First-principles data

crystal & space group & system & method & result \\
\hline
O3-type NaCrO$_2$ & - & double counting: following, kelvin: 600 & PBEsol+DMFT at 600 K & share of the density of states projected onto magnetic ions at the poorer gap edge in dynamical mean-field theory (0 if there is no gap or a wide band sets it) 80 %; mean long-time local moment on chromium in dynamical mean-field theory 2.9 μB \\
Mn$_{12}$F$_{23}$ & Imm2 & - & r²SCAN+U+rVV10 & calculated band gap E$_g$ 0.8 eV \\
tetragonal LiYO2 & I41/amd & - & r2SCAN meta-GGA & calculated min. direct gap 5.02 eV \\
Ag$_5$O(SO$_4$)$_2$ & I4mm & - & r2SCAN meta-GGA & V/N 14 A^3/atom \\
PdInSn & R-3m & no spin & r2SCAN meta-GGA & bulk modulus 86 GPa \\
Gd$_2$Pt$_2$Pb & P4/mbm & - & r2SCAN meta-GGA & mass density 13.20 g/cm3; ΔE vs. competing phases -22 meV per atom; E$_{coh}$ 5.54 eV per atom; density of states at the Fermi level 0.44 per eV per atom \\
Ca₃PbN & Pm-3m, No. 221 & - & r2SCAN meta-GGA & mass density 4.81 g/cm3; E$_{coh}$ 3.70 eV per atom; density of states at the Fermi level 0.55 per eV per atom \\
LiTiBO4 & I-4 & - & the learned potential PET-MAD, at its own relaxed structure and not DFT's & volume V after geometry optimisation with a machine-learned force field 10.85 A^3/atom; formation energy from a machine learning potential at its own optimized geometries -2.820 eV per atom; MLIP energy above competing phases (MLIP-relaxed structures) 82 meV per atom \\
CeIr$_3$Al$_2$ & P6/mmm & - & DFT (PBE) & mass density 12.25 g/cm3; ΔE vs. competing phases 67 meV per atom; E$_{coh}$ 6.35 eV per atom; density of states at the Fermi level 1.07 per eV per atom \\
Cd2B2O5 & P-1 & - & r²SCAN+rVV10 & magnetization M 0.0 μ_B/atom \\
Eu2CuO4 & I4/mmm & - & r2SCAN meta-GGA & V/N 13 A^3/atom \\
Na$_3$Fe$_4$S$_6$ & Cm & - & r2SCAN meta-GGA & formation energy per atom -0.8 eV per atom \\
SrPr$_2$Sc$_2$O$_7$ & I4/mmm & - & r2SCAN meta-GGA & formation energy per atom -3.6 eV per atom \\
CsBi$_2$F$_7$ & C2/c & - & r2SCAN meta-GGA & magnetization M 0.0 μ_B/atom \\
LaMnNi$_3$Pd & P6$_3$/mmc & - & r2SCAN meta-GGA & mass density 8.38 g/cm3; ΔE vs. competing phases 136 meV per atom; E$_{coh}$ 4.49 eV per atom; density of states at the Fermi level 0.62 per eV per atom \\
ScTi$_4$S$_5$ & P$\bar{6}$m2 & - & r2SCAN meta-GGA & bulk modulus 137 GPa \\